First-principles data

Crystal, System, Theory, Remark, Result
non-crystalline In–Ga–Zn oxide with [In]:[Ga]:[Zn] = 5:1:6, "In atom (neighbours O at 2.04, 2.05, 2.06 and 2.07 Å; nearest metal Zn at 3.10 Å; 4.34 Å from the defect) at an O vacancy holding one H (charge 0; as H on metal; the missing O was bonded to 1 In and 3 Zn; nearest metals Zn at 1.9 Å, Zn at 2.0 Å, In at 2.2 Å, Zn at 2.2 Å and Zn at 3.1 Å)", r²SCAN, a learned potential made the glass; it may ionize in a larger cell; this form is never the stable one in HSE06, spin-up minus spin-down s-electron count in the atomic PAW sphere 0.009 electrons; atomic p spin population (PAW sphere) 0.003 electrons; nd↑ − nd↓ in the atom's PAW sphere 0.000 electrons
amorphous Ga2O3, "Ga atom (neighbours O at 1.81, 1.83, 1.90 and 1.90 Å; nearest metal Ga at 3.02 Å; 4.14 Å from the defect) at interstitial H (charge 0; as H on metal; nearest metals Ga at 1.8 Å, Ga at 1.9 Å, Ga at 2.4 Å, Ga at 2.9 Å and Ga at 3.0 Å)", LAK on r²SCAN geometries, a learned potential made the glass; the structure isn't a minimum in HSE06; this form is never the stable one in HSE06, spin-up minus spin-down s-electron count in the atomic PAW sphere 0.002 electrons; atomic p spin population (PAW sphere) 0.003 electrons; nd↑ − nd↓ in the atom's PAW sphere 0.001 electrons
amorphous InGaO_x (In/Ga = 3/1), "O atom (neighbours Ga at 1.89 Å (which has 3 O), In at 2.21 Å (5 O), In at 2.29 Å (6 O), In at 2.37 Å (6 O); 2.66 Å from the defect) at an O vacancy (charge +1; the missing O was bonded to 3 In and 1 Ga; nearest metals Ga at 1.9 Å, In at 2.1 Å, In at 2.4 Å, In at 2.5 Å and In at 3.7 Å)", r²SCAN, a learned potential made the glass; this form is never the stable one in HSE06, spin-up minus spin-down s-electron count in the atomic PAW sphere 0.006 electrons; atomic p spin population (PAW sphere) 0.055 electrons
amorphous InZnO_x (In/Zn = 1/2), "H atom (neighbours Zn at 1.64 Å (which has 3 O), Zn at 1.69 Å (3 O); nearest O at 2.67 and 2.79 Å) at an O vacancy holding one H (charge 0; as H on metal; the missing O was bonded to 4 Zn; nearest metals Zn at 1.7 Å, Zn at 1.8 Å, Zn at 2.3 Å, Zn at 3.2 Å and Zn at 3.4 Å)", LAK on r²SCAN geometries, a learned potential made the glass; this form is never the stable one in HSE06, spin-up minus spin-down s-electron count in the atomic PAW sphere 0.002 electrons
amorphous InGaO_x (In/Ga = 1/1), "O atom (neighbours Ga at 2.00 Å (which has 4 O), Ga at 2.12 Å (5 O), In at 2.21 Å (5 O), In at 2.32 Å (6 O); 2.07 Å from the defect) at an O vacancy (charge +1; the missing O was bonded to 3 In and 1 Ga; nearest metals Ga at 2.1 Å, In at 2.1 Å, In at 2.3 Å, In at 2.5 Å and Ga at 3.3 Å)", LAK on r²SCAN geometries, a learned potential made the glass; this form is never the stable one in HSE06, spin-up minus spin-down s-electron count in the atomic PAW sphere 0.007 electrons; atomic p spin population (PAW sphere) 0.047 electrons
non-crystalline In–Ga–Zn oxide with [In]:[Ga]:[Zn] = 1:2:1, "O atom (neighbours Ga at 1.86 Å (which has 3 O), Ga at 1.99 Å (6 O), In at 2.11 Å (6 O), In at 2.57 Å (5 O); 2.87 Å from the defect) at an O vacancy holding one H (charge 0; as H on metal; the missing O was bonded to 2 Ga and 1 Zn; nearest metals Ga at 1.6 Å, Zn at 2.1 Å, Ga at 2.3 Å, Ga at 3.1 Å and Zn at 3.1 Å)", r²SCAN, a learned potential made the glass; this form is never the stable one in HSE06, spin-up minus spin-down s-electron count in the atomic PAW sphere 0.004 electrons; atomic p spin population (PAW sphere) 0.058 electrons
non-crystalline In–Ga–Zn oxide with [In]:[Ga]:[Zn] = 4:2:3, "In atom (neighbours O at 2.06, 2.16, 2.18 and 2.29 Å; nearest metal Zn at 3.00 Å; 2.11 Å from the defect) with the most spin in its sphere at an O vacancy (charge +1; the missing O was bonded to 3 In and 1 Zn; nearest metals Zn at 2.0 Å, In at 2.1 Å, In at 2.6 Å, In at 3.1 Å and Zn at 3.6 Å)", HSE06 on r²SCAN geometries, a learned potential made the glass; it may ionize in a larger cell; this form is never the stable one in HSE06, spin-up minus spin-down s-electron count in the atomic PAW sphere 0.102 electrons; atomic p spin population (PAW sphere) 0.044 electrons; nd↑ − nd↓ in the atom's PAW sphere 0.010 electrons
amorphous In-Zn oxide (In:Zn = 1:1), "In atom (neighbours O at 2.09, 2.19, 2.21, 2.28, 2.29 and 2.30 Å; nearest metal In at 3.22 Å; 4.86 Å from the defect) at an O vacancy (charge +1; the missing O was bonded to 4 In; nearest metals In at 2.1 Å, In at 2.3 Å, In at 2.4 Å, In at 2.4 Å and Zn at 3.3 Å)", LAK on r²SCAN geometries, a learned potential made the glass; it may ionize in a larger cell; this form is never the stable one in HSE06, spin-up minus spin-down s-electron count in the atomic PAW sphere 0.005 electrons; atomic p spin population (PAW sphere) 0.002 electrons; nd↑ − nd↓ in the atom's PAW sphere 0.000 electrons
non-crystalline In–Ga–Zn oxide with [In]:[Ga]:[Zn] = 1:1:4, "O atom (neighbours Zn at 1.91 Å (which has 3 O), Zn at 1.97 Å (4 O), Zn at 2.01 Å (4 O), Zn at 2.03 Å (3 O); 2.7 Å from the defect) at an O vacancy (charge +1; the missing O was bonded to 4 Zn; nearest metals Zn at 1.9 Å, Zn at 2.1 Å, Zn at 2.3 Å, Zn at 3.1 Å and In at 3.5 Å)", LAK on r²SCAN geometries, a learned potential made the glass; this form is never the stable one in HSE06, spin-up minus spin-down s-electron count in the atomic PAW sphere 0.010 electrons; atomic p spin population (PAW sphere) 0.088 electrons
non-crystalline In–Ga–Zn oxide with [In]:[Ga]:[Zn] = 2:1:3, "In atom (neighbours O at 2.11, 2.12, 2.13, 2.13, 2.33 and 2.35 Å; nearest metal Ga at 3.06 Å; 3.94 Å from the defect) at interstitial H (charge 0; as H on metal; nearest metals Zn at 1.6 Å, Zn at 1.7 Å, Zn at 1.9 Å, Zn at 3.2 Å and Zn at 3.2 Å)", LAK on r²SCAN geometries, a learned potential made the glass; the structure isn't a minimum in HSE06; this form is never the stable one in HSE06, spin-up minus spin-down s-electron count in the atomic PAW sphere -0.003 electrons; atomic p spin population (PAW sphere) 0.000 electrons; nd↑ − nd↓ in the atom's PAW sphere 0.004 electrons
amorphous GaZnO_x (Ga/Zn = 5/1), "Ga atom (neighbours O at 1.88, 1.92, 2.00, 2.01 and 2.03 Å; nearest metal Ga at 2.85 Å; 4.36 Å from the defect) at an O vacancy holding two H (charge +1; as H2; the missing O was bonded to 3 Ga; nearest metals Ga at 1.7 Å, Ga at 2.6 Å, Ga at 2.8 Å, Ga at 2.9 Å and Ga at 3.4 Å)", HSE06 on r²SCAN geometries, a learned potential made the glass; this form is never the stable one in HSE06, spin-up minus spin-down s-electron count in the atomic PAW sphere 0.004 electrons; atomic p spin population (PAW sphere) 0.003 electrons; nd↑ − nd↓ in the atom's PAW sphere 0.001 electrons
low-density a-InGaZnO4 model with ρ = 5.24 g·cm⁻³, "Ga atom (neighbours O at 1.82, 1.85 and 1.86 Å; nearest metal Zn at 3.05 Å; 3.14 Å from the defect) with the most spin in its sphere at an O vacancy (charge +1; the missing O was bonded to 2 In and 1 Ga; nearest metals In at 2.4 Å, In at 2.5 Å, Ga at 3.1 Å, Ga at 3.1 Å and In at 3.5 Å)", r²SCAN, a learned potential made the glass; this form is never the stable one in HSE06, spin-up minus spin-down s-electron count in the atomic PAW sphere 0.100 electrons; atomic p spin population (PAW sphere) 0.103 electrons; nd↑ − nd↓ in the atom's PAW sphere 0.009 electrons
non-crystalline In–Ga–Zn oxide with [In]:[Ga]:[Zn] = 1:1:2, "Zn atom (neighbours O at 1.90, 1.91 and 2.01 Å; nearest metal Ga at 2.84 Å; 1.97 Å from the defect) at an O vacancy (charge +1; the missing O was bonded to 1 Ga and 2 Zn; nearest metals Ga at 1.8 Å, Zn at 2.0 Å, Zn at 2.4 Å, Zn at 3.5 Å and Zn at 3.7 Å)", HSE06 on r²SCAN geometries, a learned potential made the glass; this form is never the stable one in HSE06, spin-up minus spin-down s-electron count in the atomic PAW sphere 0.019 electrons; atomic p spin population (PAW sphere) 0.032 electrons; nd↑ − nd↓ in the atom's PAW sphere 0.016 electrons
non-crystalline In–Ga–Zn oxide with [In]:[Ga]:[Zn] = 3:1:1, "In atom (neighbours O at 2.09, 2.09, 2.10, 2.16 and 2.21 Å; nearest metal Zn at 3.09 Å; 4.26 Å from the defect) at an O vacancy holding one H (charge 0; as H on metal; the missing O was bonded to 2 In, 1 Ga and 1 Zn; nearest metals In at 2.0 Å, In at 2.1 Å, In at 2.5 Å, Zn at 2.6 Å and Ga at 3.2 Å)", r²SCAN, a learned potential made the glass; this form is never the stable one in HSE06, spin-up minus spin-down s-electron count in the atomic PAW sphere 0.001 electrons; atomic p spin population (PAW sphere) 0.001 electrons; nd↑ − nd↓ in the atom's PAW sphere 0.001 electrons
amorphous InGaO_x (In/Ga = 1/2), "O atom (neighbours Ga at 2.03 Å (which has 5 O), Ga at 2.07 Å (4 O), In at 2.13 Å (5 O), In at 2.24 Å (4 O); 2.48 Å from the defect) at an O vacancy holding one H (charge 0; as H on metal; the missing O was bonded to 3 In and 1 Ga; nearest metals Ga at 1.8 Å, In at 2.2 Å, In at 2.4 Å, In at 2.8 Å and Ga at 3.0 Å)", HSE06 on r²SCAN geometries, a learned potential made the glass; this form is never the stable one in HSE06, spin-up minus spin-down s-electron count in the atomic PAW sphere 0.006 electrons; atomic p spin population (PAW sphere) 0.047 electrons
non-crystalline In–Ga–Zn oxide with [In]:[Ga]:[Zn] = 3:1:2, "In atom (neighbours O at 2.19, 2.24, 2.24, 2.33 and 2.64 Å; H at 2.37 Å; nearest metal Ga at 2.86 Å; 2.2 Å from the defect) with the most spin in its sphere at an O vacancy holding one H (charge 0; as H on metal; the missing O was bonded to 2 In, 1 Ga and 1 Zn; nearest metals Zn at 1.9 Å, Ga at 2.0 Å, In at 2.1 Å, In at 2.2 Å and Ga at 3.7 Å)", HSE06 on r²SCAN geometries, a learned potential made the glass; it may ionize in a larger cell; this form is never the stable one in HSE06, spin-up minus spin-down s-electron count in the atomic PAW sphere 0.237 electrons; atomic p spin population (PAW sphere) 0.068 electrons; nd↑ − nd↓ in the atom's PAW sphere 0.004 electrons